## amorphous HfO2 with 6.7 OH per nm², reaction [C5H13O2Si]* + Hf(MeCp)2Me(OMe) → Me* + [C5H13O2Si]Hf(MeCp)2(OMe)* (Hf(MeCp)2Me(OMe) = methoxo(methyl)bis(methylcyclopentadienyl)hafnium) at a full inhibitor layer of trimethoxy(propyl)silane (bound by Si(nPr)(OMe)3 + H* → SiC5H13O2* + CH4O; 2.5 per nm²), 1.19 nm² cell, gas at 10 Pa
transition-state theory on r2SCAN+rVV10 results
remark: not checked against measurements; from a constrained structure, not a true saddle; one patch of a glass that a learned potential made; with estimated vibrations
Arrhenius activation energy referenced to the adsorbed state at 250 °C: 3.26 eV
log10 of the forward prefactor in s⁻¹ at 250 °C, with the adsorbed state as the initial state: 10.8
log10 k_fwd (k_fwd in s⁻¹, adsorbed reactant) at 250 °C: -20.6
lg of the reactive collision probability at the surface at 250 °C: -32.4

## amorphous WO3 with 4.1 × 10¹⁴ OH/cm² (model of W native oxide), reaction C2H3O2* + H2O → AcOH + OH* at a full inhibitor layer of acetic acid (bound by AcOH + OH* → C2H3O2* + H2O; 3.4 per nm²), 1.46 nm² cell, gas at 10 Pa
transition-state theory on rev-vdW-DF2//r2SCAN+rVV10 results
remark: r2SCAN+rVV10 missed its lab check on layers' densities and losses; a higher saddle may lie on the way; one patch of a glass that a learned potential made; other bonds change too
Arrhenius activation energy referenced to the adsorbed state at 250 °C: 1.73 eV
log10 k_fwd (k_fwd in s⁻¹, adsorbed reactant) at 250 °C: -3.9
log10 of the reverse rate constant in s⁻¹ at 250 °C: -5.6

## bare Cu(111), reaction Hf(NEtMe)4 → C12H31HfN4* + H* (by C-H scission; Hf(NEtMe)4 = tetrakis(ethylmethylamido)hafnium) at a full inhibitor layer of butanethiol (bound by BuSH → C4H9S* + ½ H2; 6.1 per nm²), less one molecule per cell,, 1.48 nm² cell, gas at 10 Pa
transition-state theory on rev-vdW-DF2//r2SCAN+rVV10 results
remark: not checked against measurements; an unconfirmed saddle; with estimated vibrations
Arrhenius activation energy referenced to the adsorbed state at 250 °C: 2.26 eV
log10 k_fwd (k_fwd in s⁻¹, adsorbed reactant) at 250 °C: -9.4
lg of the reactive collision probability at the surface at 250 °C: -25.4

## a-Si3N4 surface bearing 4.3 NH2 groups and 4.3 NH groups per nm², reaction Mo(CO)6 → Mo(CO)5* + CO at a full inhibitor layer of methanesulfonic acid (bound by MeSO3H + NH2* → CH3SO3* + NH3; 3.4 per nm²), less one molecule per cell,, 1.16 nm² cell, gas at 10 Pa
transition-state theory on HSE06-D3(BJ)//r2SCAN+rVV10 results
remark: not checked against measurements; its edge-sharing tetrahedra may be unusually reactive; one patch of a glass that a learned potential made; the slab has a lower form; with estimated vibrations
Arrhenius activation energy referenced to the adsorbed state at 250 °C: 1.54 eV
log10 k_fwd (k_fwd in s⁻¹, adsorbed reactant) at 250 °C: -2.8
log10 of the reverse rate constant in s⁻¹ at 250 °C: 6.7
lg of the reactive collision probability at the surface at 250 °C: -12.8

## amorphous SiO2 with 4.1 OH per nm², reaction Mo(CO)6 → Mo(CO)5* + CO at a full inhibitor layer of benzotriazole (bound by benzotriazole + OH* → C6H4N3* + H2O; 2.1 per nm²), less one molecule per cell,, 1.45 nm² cell, gas at 10 Pa
transition-state theory on HSE06-D3(BJ)//r2SCAN+rVV10 results
remark: not checked against measurements; one patch of a glass that a learned potential made; the reference layer relaxed to a lower form; the slab has a lower form; with estimated vibrations
Arrhenius activation energy referenced to the adsorbed state at 250 °C: 1.35 eV
log10 k_fwd (k_fwd in s⁻¹, adsorbed reactant) at 250 °C: 0.0
log10 of the reverse rate constant in s⁻¹ at 250 °C: 6.4
Arrhenius activation energy for product desorption into the gas phase at 250 °C: 0.20 eV
log10 of the desorption rate constant of the gaseous product in s⁻¹ at 250 °C: 11.6
lg of the reactive collision probability at the surface at 250 °C: -11.2

## clean Mo(110) surface, reaction Mo(cht)(CO)3 → Mo(cht)(CO)2* + CO* (Mo(cht)(CO)3 = tricarbonyl(cycloheptatriene)molybdenum) at a full inhibitor layer of pyridine (bound by pyridine → C5H4N* + ½ H2; 4.6 per nm²), less one molecule per cell,, 1.54 nm² cell, gas at 10 Pa
transition-state theory on r2SCAN+rVV10 results
remark: not checked against measurements; from a constrained structure, not a true saddle; the inhibitors move aside, over an unknown barrier; the top may be a constrained point on the way into the layer; with estimated vibrations
Arrhenius activation energy referenced to the adsorbed state at 250 °C: 1.29 eV
log10 of the forward prefactor in s⁻¹ at 250 °C, with the adsorbed state as the initial state: 10.7
log10 k_fwd (k_fwd in s⁻¹, adsorbed reactant) at 250 °C: -1.8
lg of the reactive collision probability at the surface at 250 °C: -12.7

## TiN(111) surface with a full O monolayer at bulk-continuation N sites, one in three O present as O-H, reaction O-H* + Si(nPr)(OMe)3 → O-Si(nPr)(OMe)2* + MeOH (Si(nPr)(OMe)3 = trimethoxy(propyl)silane), 0.93 nm² cell, gas at 10 Pa
transition-state theory on r2SCAN+rVV10 results
remark: this method missed its lab check on sticking probabilities; includes a surface proton's move
Arrhenius activation energy referenced to the adsorbed state at 250 °C: 0.84 eV
log10 of the forward prefactor in s⁻¹ at 250 °C, with the adsorbed state as the initial state: 9.5
log10 k_fwd (k_fwd in s⁻¹, adsorbed reactant) at 250 °C: 1.3

## amorphous Al2O3 film surface with an areal OH density of 7.2/nm², reaction O-H* + SiPh(OMe)3 → O-SiPh(OMe)2* + MeOH (SiPh(OMe)3 = trimethoxy(phenyl)silane), 2.22 nm² cell, gas at 10 Pa
transition-state theory on optB88-vdW//r2SCAN+rVV10 results
remark: r2SCAN+rVV10 missed its lab check on sticking probabilities; a higher saddle may lie on the way; a lower path may exist; an unconfirmed saddle; one patch of a glass that a learned potential made; the saddle may be that of another motion; the slab has a lower form; with estimated vibrations
Arrhenius activation energy referenced to the adsorbed state at 250 °C: 0.44 eV
log10 k_fwd (k_fwd in s⁻¹, adsorbed reactant) at 250 °C: 8.8
log10 of the reverse rate constant in s⁻¹ at 250 °C: 8.5
lg of the reactive collision probability at the surface at 250 °C: 0.0

## clean Ru(0001) surface, reaction Ru(tmm)(CO)3 → Ru(tmm)(CO)2* + CO* (Ru(tmm)(CO)3 = tricarbonyl(trimethylenemethane)ruthenium) at a full inhibitor layer of C6H6 (bound by C6H6 → C6H6*; 2.5 per nm²), less one molecule per cell,, 1.57 nm² cell, gas at 10 Pa
transition-state theory on r2SCAN+rVV10 results
remark: not checked against measurements; with estimated vibrations
Arrhenius activation energy referenced to the adsorbed state at 250 °C: 0.10 eV
log10 of the forward prefactor in s⁻¹ at 250 °C, with the adsorbed state as the initial state: 13.1
log10 k_fwd (k_fwd in s⁻¹, adsorbed reactant) at 250 °C: 12.1
log10 of the reverse rate constant in s⁻¹ at 250 °C: 8.8
log₁₀ of the forward reaction rate per surface site (s⁻¹) at 250 °C, back reaction ignored: 4.2

## bare W(110), reaction C4H10O3P* + H2 → BuPO3H2 + H* at a full inhibitor layer of butylphosphonic acid (bound by BuPO3H2 → PC4H10O3* + ½ H2; 5.4 per nm²), 1.48 nm² cell, gas at 10 Pa
transition-state theory on r2SCAN+rVV10 results
remark: this method missed its lab check on layers' densities and losses
Arrhenius activation energy referenced to the adsorbed state at 250 °C: 1.46 eV
log10 of the forward prefactor in s⁻¹ at 250 °C, with the adsorbed state as the initial state: 13.0
log10 k_fwd (k_fwd in s⁻¹, adsorbed reactant) at 250 °C: -1.1
log10 of the reverse rate constant in s⁻¹ at 250 °C: 9.7
Arrhenius activation energy for product desorption into the gas phase at 250 °C: 1.88 eV
log10 of the prefactor of desorption of the gaseous product in s⁻¹ at 250 °C: 22.2

## amorphous Ta2O5 film surface with an areal OH density of 4.7/nm², reaction [C6H6N]* + Ru(tmm)(CO)3 → [C6H6N]Ru(tmm)(CO)2* + CO (Ru(tmm)(CO)3 = tricarbonyl(trimethylenemethane)ruthenium) at a full inhibitor layer of aniline (bound by aniline + OH* → C6H6N* + H2O; 3.9 per nm²), 1.27 nm² cell, gas at 10 Pa
transition-state theory on HSE06-D3(BJ)//r2SCAN+rVV10 results
remark: not checked against measurements; one patch of a glass that a learned potential made; the slab has a lower form; with estimated vibrations
Arrhenius activation energy referenced to the adsorbed state at 250 °C: 2.47 eV
log10 k_fwd (k_fwd in s⁻¹, adsorbed reactant) at 250 °C: -11.1
log10 of the reverse rate constant in s⁻¹ at 250 °C: 12.4
lg of the reactive collision probability at the surface at 250 °C: -24.3

## clean C54-TiSi2(001), reaction HfCl4 → HfCl3* + Cl* at a full inhibitor layer of pyridine (bound by pyridine → C5H4N* + H*; 3.8 per nm²), less one molecule per cell,, 1.57 nm² cell, gas at 10 Pa
transition-state theory on r2SCAN+rVV10 results
remark: not checked against measurements; a higher saddle may lie on the way; the slab has a lower form; with estimated vibrations
Arrhenius activation energy referenced to the adsorbed state at 250 °C: 0.62 eV
log10 of the forward prefactor in s⁻¹ at 250 °C, with the adsorbed state as the initial state: 13.1
log10 k_fwd (k_fwd in s⁻¹, adsorbed reactant) at 250 °C: 7.1
log10 of the reverse rate constant in s⁻¹ at 250 °C: 12.5
log₁₀ of the forward reaction rate per surface site (s⁻¹) at 250 °C, back reaction ignored: 2.0

## Si(100)-(2×1):H with one H per dimer atom, reaction Si-H* + butanal → Si-(butanal·H)*, 1.18 nm² cell, gas at 10 Pa
transition-state theory on r2SCAN+rVV10 results
remark: this method missed its lab check on sticking probabilities
Arrhenius activation energy referenced to the adsorbed state at 250 °C: 1.08 eV
log10 of the forward prefactor in s⁻¹ at 250 °C, with the adsorbed state as the initial state: 11.6
log10 k_fwd (k_fwd in s⁻¹, adsorbed reactant) at 250 °C: 1.2
log10 of the reverse rate constant in s⁻¹ at 250 °C: -10.5
lg of the reactive collision probability at the surface at 250 °C: -12.8